compound, symmetry, functional, result
CaRhAsF, P4/nmm, DFT (r2SCAN), mean atoms-in-molecules (AIM) basin volume for Ca 12.5 Å3; mean atoms-in-molecules (AIM) basin volume for Rh 18.0 Å3; mean atoms-in-molecules (AIM) basin volume for As 22.3 Å3; mean atoms-in-molecules (AIM) basin volume for F 13.4 Å3
Ti2FeCoPt2Al2, P-4m2, DFT (r2SCAN), mean atoms-in-molecules (AIM) basin volume for Ti 9.2 Å3; mean atoms-in-molecules (AIM) basin volume for Fe 14.7 Å3; mean atoms-in-molecules (AIM) basin volume for Co 14.8 Å3; mean atoms-in-molecules (AIM) basin volume for Pt 25.6 Å3; mean atoms-in-molecules (AIM) basin volume for Al 6.3 Å3
Mg4PdIn3 intermetallic, P4/mmm, DFT (r2SCAN), mean atoms-in-molecules (AIM) basin volume for Mg 7.3 Å3; mean atoms-in-molecules (AIM) basin volume for Pd 30.5 Å3; mean atoms-in-molecules (AIM) basin volume for In 35.8 Å3
Hf6C4As, Cmcm, DFT (r2SCAN), mean atoms-in-molecules (AIM) basin volume for Hf 12.9 Å3; mean atoms-in-molecules (AIM) basin volume for C 14.3 Å3; mean atoms-in-molecules (AIM) basin volume for As 24.1 Å3
CsRb2K(TeO3)2, P321, DFT (r2SCAN), mean atoms-in-molecules (AIM) basin volume for Cs 36.3 Å3; mean atoms-in-molecules (AIM) basin volume for Rb 28.3 Å3; mean atoms-in-molecules (AIM) basin volume for K 19.4 Å3; mean atoms-in-molecules (AIM) basin volume for Te 27.4 Å3; mean atoms-in-molecules (AIM) basin volume for O 19.4 Å3
strontium yttrium indium oxide SrY2InO, P4/mmm, DFT (r2SCAN), mean atoms-in-molecules (AIM) basin volume for Sr 18.6 Å3; mean atoms-in-molecules (AIM) basin volume for Y 19.5 Å3; mean atoms-in-molecules (AIM) basin volume for In 45.8 Å3; mean atoms-in-molecules (AIM) basin volume for O 14.1 Å3
niobium palladium selenide Nb2Pd3Se8, Pbam, DFT (r2SCAN), mean atoms-in-molecules (AIM) basin volume for Pd 17.9 Å3; mean atoms-in-molecules (AIM) basin volume for Nb 12.9 Å3; mean atoms-in-molecules (AIM) basin volume for Se 28.1 Å3
MnFe2, I4/mmm, DFT (r2SCAN), mean atoms-in-molecules (AIM) basin volume for Mn 11.9 Å3; mean atoms-in-molecules (AIM) basin volume for Fe 12.4 Å3
copper tin iridium sulfide CuSnIrS4, Imma, DFT (r2SCAN), mean atoms-in-molecules (AIM) basin volume for Cu 15.0 Å3; mean atoms-in-molecules (AIM) basin volume for Sn 14.4 Å3; mean atoms-in-molecules (AIM) basin volume for Ir 15.7 Å3; mean atoms-in-molecules (AIM) basin volume for S 21.6 Å3
CaAuInAl intermetallic, C2/m, DFT (r2SCAN), mean atoms-in-molecules (AIM) basin volume for Ca 14.1 Å3; mean atoms-in-molecules (AIM) basin volume for Au 32.1 Å3; mean atoms-in-molecules (AIM) basin volume for In 25.8 Å3; mean atoms-in-molecules (AIM) basin volume for Al 14.9 Å3
cesium rubidium potassium arsenide Cs3Rb2KAs2, P3m1, r2SCAN+rVV10, mean atoms-in-molecules (AIM) basin volume for Cs 43.4 Å3; mean atoms-in-molecules (AIM) basin volume for Rb 34.2 Å3; mean atoms-in-molecules (AIM) basin volume for K 27.3 Å3; mean atoms-in-molecules (AIM) basin volume for As 59.7 Å3
ZnMn3O7, R-3, r2SCAN+U, mean atoms-in-molecules (AIM) basin volume for Zn 10.6 Å3; mean atoms-in-molecules (AIM) basin volume for Mn 6.7 Å3; mean atoms-in-molecules (AIM) basin volume for O 12.4 Å3
HfAgAu, I4mm, DFT (r2SCAN), mean atoms-in-molecules (AIM) basin volume for Hf 14.1 Å3; mean atoms-in-molecules (AIM) basin volume for Ag 18.6 Å3; mean atoms-in-molecules (AIM) basin volume for Au 22.3 Å3
Y6Rh5Pt intermetallic, Cmmm, DFT (r2SCAN), mean atoms-in-molecules (AIM) basin volume for Y 14.5 Å3; mean atoms-in-molecules (AIM) basin volume for Rh 25.4 Å3; mean atoms-in-molecules (AIM) basin volume for Pt 27.6 Å3
Li3AsSe4, Pmn2_1, DFT (r2SCAN), mean atoms-in-molecules (AIM) basin volume for Li 3.9 Å3; mean atoms-in-molecules (AIM) basin volume for As 17.9 Å3; mean atoms-in-molecules (AIM) basin volume for Se 40.8 Å3
YPd2AgGa2 intermetallic, P-3m1, DFT (r2SCAN), mean atoms-in-molecules (AIM) basin volume for Y 15.5 Å3; mean atoms-in-molecules (AIM) basin volume for Pd 21.3 Å3; mean atoms-in-molecules (AIM) basin volume for Ag 17.0 Å3; mean atoms-in-molecules (AIM) basin volume for Ga 16.1 Å3
La2RhSn4 intermetallic, Amm2, DFT (r2SCAN), mean atoms-in-molecules (AIM) basin volume for La 24.2 Å3; mean atoms-in-molecules (AIM) basin volume for Rh 22.7 Å3; mean atoms-in-molecules (AIM) basin volume for Sn 29.6 Å3
SrNiHfS3, P21/m, DFT (r2SCAN), mean atoms-in-molecules (AIM) basin volume for Sr 18.3 Å3; mean atoms-in-molecules (AIM) basin volume for Ni 12.2 Å3; mean atoms-in-molecules (AIM) basin volume for Hf 12.6 Å3; mean atoms-in-molecules (AIM) basin volume for S 25.7 Å3
Li4B9S9, P-1, DFT (r2SCAN), mean atoms-in-molecules (AIM) basin volume for Li 4.1 Å3; mean atoms-in-molecules (AIM) basin volume for B 5.6 Å3; mean atoms-in-molecules (AIM) basin volume for S 34.0 Å3
GdInO3, Pnma, DFT (r2SCAN), mean atoms-in-molecules (AIM) basin volume for Gd 14.6 Å3; mean atoms-in-molecules (AIM) basin volume for In 11.3 Å3; mean atoms-in-molecules (AIM) basin volume for O 13.4 Å3
CuMg(SeO4)2, P2_1/c, r2SCAN+U, mean atoms-in-molecules (AIM) basin volume for Cu 10.2 Å3; mean atoms-in-molecules (AIM) basin volume for Mg 4.7 Å3; mean atoms-in-molecules (AIM) basin volume for Se 8.0 Å3; mean atoms-in-molecules (AIM) basin volume for O 14.9 Å3
TiCo5 intermetallic, Cmmm, DFT (r2SCAN), mean atoms-in-molecules (AIM) basin volume for Ti 9.1 Å3; mean atoms-in-molecules (AIM) basin volume for Co 11.9 Å3
Mg5Au intermetallic, P-62m, DFT (r2SCAN), mean atoms-in-molecules (AIM) basin volume for Mg 8.8 Å3; mean atoms-in-molecules (AIM) basin volume for Au 53.1 Å3
iridium palladium silicide IrPdSi, Pnma, DFT (r2SCAN), mean atoms-in-molecules (AIM) basin volume for Ir 19.0 Å3; mean atoms-in-molecules (AIM) basin volume for Pd 15.3 Å3; mean atoms-in-molecules (AIM) basin volume for Si 8.1 Å3